DFT results

## interstitial O in amorphous In-Ga oxide (In:Ga = 1:2), mean over sites
DD-PBE0 results
remark: a learned potential made the glass; not checked against measurements; it may sooner change its charge at most sites; a lower hop is often missed
lowest single-hop barrier (charge 0, the O-O bond passes to another pair of O): 1.59 eV